Computed values

The Mg<sub>Ga</sub>-V<sub>P</sub> associate in 3C-GaP (charge -2, atom: Ga with 3 P at 2.43 to 2.52 Å and 1 Mg at 2.87 Å, 2.0 Å from the defect) was studied in r²SCAN ΔSCF (remark: such values missed their lab check, which had only other elements; one k-point can split like atoms by about 0.3 eV), where its Ga 2p core-level shift relative to the perfect crystal equals -1.42 eV, its initial-state contribution to the Ga 2p core-level shift relative to the perfect crystal equals -1.36 eV and its final-state contribution to the Ga 2p core-level shift relative to the perfect crystal equals -0.06 eV.
Within DD-PBE0 on HSE06 geometries, Ag<sub>Sn</sub> in rutile SnO<sub>2</sub> [P4<sub>2</sub>/mnm] (charge -1, spin 1, about D2h symmetry, nucleus: Sn with 6 O at 2.02 to 2.08 Å, 3.72 Å from the atom with the most spin, mean of 4 alike) (remark: the isotropic part lacks core polarization) is found to have a ¹¹⁹Sn isotropic hyperfine parameter of -5.16 MHz and an A<sub>dip</sub>(¹¹⁹Sn) (A∥ = A<sub>iso</sub> + 2A_dip) of -2.79 MHz.
Within optB88-vdW//rev-vdW-DF2, COOH adsorbed on Ru(0001) precovered with 11.8 F per nm² (1.02 nm² cell) (remark: the same calculation in rev-vdW-DF2 missed its lab check on clean surfaces) is found to have a formation energy E<sub>f</sub> with respect to gaseous H<sub>2</sub>O, CH<sub>4</sub> and H<sub>2</sub> of 1.67 eV and a shift in adsorption energy vs. the clean surface (positive if weaker) of 0.71 eV.
Within ωB97X-D3(BJ), the vapor-phase conversion of Sc(C<sub>2</sub>H<sub>5</sub>)<sub>2</sub>Cl and Zn(C<sub>2</sub>H<sub>5</sub>)<sub>2</sub> into Sc(C<sub>2</sub>H<sub>5</sub>)<sub>3</sub> and Zn(C<sub>2</sub>H<sub>5</sub>)Cl by exchange of ligands is found to have a Sc-C bond length in the first product (bond formed by the reaction) of 2.17 Å, a first-product Mayer bond order for the newly created Sc–C bond of 0.93, a Hirshfeld atomic charge of scandium in product 1 of 0.51 e, an interatomic distance R(Zn-Cl) of the newly created bond in the second product of 2.11 Å, a Mayer bond order between the newly bonded Zn and Cl atoms in the second product of 1.02 and a Hirshfeld charge of the zinc atom in the second product of 0.50 e.
Within r2SCAN, c-BN:O (F-43m) with O_N on 3.12% of N sites, 2.7×10²¹ cm⁻³ (periodic array of neutral dopants, at the undoped r2SCAN lattice) (remark: not checked against measurements) is found to have a (E<sub>F</sub> − E<sub>CBM</sub>)_SOC − (E<sub>F</sub> − E<sub>CBM</sub>)_noSOC for the rigid-band pristine host with the same number of electrons of 0.000 eV.
an interfacial As dangling bond backed by three Ga, with H added, in HfO<sub>2</sub>/GaAs(110) (1.1 Å into the GaAs from interface 2, the lower (110) face of GaAs against HfO2) was studied in HSE06 (remark: one site in one model; its depth differs with its charge), where its total spin magnetisation in charge state -2 equals 0.00 Bohr magnetons.
Within r2SCAN, a Zn atom (bonded to 4 O; 3.81 Å from the defect) at interstitial H (charge +1; as a hydroxyl; nearest metals Zn at 2.4 Å, Zn at 2.4 Å, Zn at 2.5 Å, Zn at 2.7 Å and In at 2.7 Å) in amorphous indium gallium zinc oxide with an atomic ratio of In:Ga:Zn = 1:1:4 (remark: not checked against measurements; a learned potential made the glass; without the cell's charged background, about 0.2 eV higher per unit of positive charge; with the core hole its sign may differ) is found to have a Zn 1s binding energy shift in the initial-state approximation, relative to the Zn mean in the pristine film of 0.34 eV and an initial-state Zn 1s core-level binding energy shift relative to the same atom in the defect-free structure of 0.37 eV.
a wurtzite-structured AlN(0001) thin film with ruthenium (0001) top and bottom electrodes shorted together (8 cation planes thick, hcp Ru strained to fit the film, abrupt single-domain model, with 1/3 N added for each outermost cation at its top interface, at the bottom electrode) was studied in PBEsol with a finer k-mesh on r²SCAN+rVV10 geometries (remark: the same calculation in r2SCAN+rVV10 missed its lab check; includes any change in the interface's bonding), where its switching-induced shift of the electron injection barrier (P away from minus toward the electrode) equals -0.08 eV.
Within DD-PBE0, interstitial H in amorphous In-W oxide (In:W = 14:1) (mean over sites) (remark: a learned potential made the glass; not checked against measurements; in r2SCAN it would probably ionise first at most sites) is found to have an E<sub>a</sub>,min of a single metal-to-metal H hop, q = -1 of 0.93 eV.
Within PW6B95-D3(BJ)//ωB97X-D3(BJ), the vapor-phase conversion of PtF<sub>6</sub> and TiCl<sub>4</sub> into PtClF<sub>5</sub> and TiCl<sub>3</sub>F by exchange of ligands (remark: not checked against measurements; strong spin-orbit coupling is left out) is found to have a Δ<sub>r</sub>H(298 K) of -105.5 kJ mol⁻¹.
A free-standing 2.23 nm thick (100) film of TaC [Fm-3m] (10 atomic layers) was studied in r2SCAN (remark: not checked against measurements), where its energy ΔE above the bulk crystalline phase (T = 0 K) equals 0.101 eV atom⁻¹ and its effective surface energy γ<sub>eff</sub> at 0 K (excess energy per nominal area) equals 1.62 J m-2.
In_P point defect near the interface of a coherent In<sub>0.5</sub>Ga<sub>0.5</sub>As epilayer on InP(001) (8.1 Å into the InP from interface 1, at a site bonded to 4 In) was studied in r2SCAN (remark: one site in one model; one charge is only metastable; the same calculation in HSE06 missed its lab check), where its +1/0 CTL relative to the In<sub>0.5</sub>Ga<sub>0.5</sub>As VBM equals -0.04 eV, its 0/-1 CTL relative to the In<sub>0.5</sub>Ga<sub>0.5</sub>As VBM equals 0.27 eV and its -1/-2 CTL relative to the In<sub>0.5</sub>Ga<sub>0.5</sub>As VBM equals 0.69 eV.
The etch step (*N)2(*NH)SiCl + HF(g) → (*N)2SiClF + *NH2 (HF breaking the Si-N back bond (to *NH)) on β-Si<sub>3</sub>N<sub>4</sub>(0001) with a mixed termination of 6.0 NH and 6.0 Cl per nm² (1.50 nm² cell) was studied in RPBE//r²SCAN+rVV10 (remark: not checked against measurements; other bonds change too), where its reaction energy ΔE at the best site identified (product minus isolated reactants) equals 1.77 eV.
Within PBEsol ΔSCF on HSE06 geometries, an O atom (bonded to 1 H at 0.98 Å, 1 Ga at 1.97 Å, 1 Zn at 2.02 Å and 1 In at 2.42 Å; bonded to the added H; 1.6 Å into the amorphous In3GaZn2O8 from the interface) at an In vacancy with added H (charge +1; spin moment 1 μB; 1.6 Å into the amorphous In3GaZn2O8 from the interface) in a stack of a-Al<sub>2</sub>O<sub>3</sub> on a-In<sub>3</sub>GaZn<sub>2</sub>O<sub>8</sub> (remark: atoms' shifts narrowly missed their lab check; one small model of the interface; the passivant doesn't stay bonded at the defect) is found to have an O 1s chemical shift due to initial-state effects, relative to the same atom in the defect-free system of 1.56 eV and a screening part of the defect-induced O 1s core-level shift (same atom, with vs. without the defect) of 0.52 eV.
Within r²SCAN+rVV10//rev-vdW-DF2, the reaction 1/2 [RhCl(CO)2]2(g) + 1/6 B2H6(g) → Rh(s) + 1/3 BCl3(g) + 2 CO(g) + 1/2 H2(g) (remark: this method missed its lab check, putting depositions too far uphill) is found to have a Gibbs reaction energy at 200 °C, all gases at 1 bar each of -0.20 eV and a Gibbs reaction energy at 300 °C, all gases at 1 bar each of -0.49 eV.
The N<sub>O</sub>-V<sub>Al</sub> associate in θ-Al<sub>2</sub>O<sub>3</sub> [C2/m] (charge -2, spin 1, on the Al site with 4 O at a mean 1.77 Å and the O site with 3 Al at a mean 1.83 Å, about Cs symmetry, nucleus: Al with 6 O at 1.84 to 1.96 Å, part of the defect, 3.53 Å from the atom with the most spin) was studied in DD-PBE0 on HSE06 geometries (remark: the isotropic part lacks core polarization), where its isotropic hyperfine parameter a for ²⁷Al equals -0.17 MHz and its axial part b of the aluminum-27 hyperfine interaction (A∥ = A<sub>iso</sub> + 2b) equals 0.45 MHz.